## (110) KNa₂P surface [#225], 5.1 Å thick film
HSE06 results
calculated band gap: 0.59 eV

## (010) Ti₄CuSi₄ surface [#12], 3.6 Å thick film
HSE06 results
calculated band gap: 0.00 eV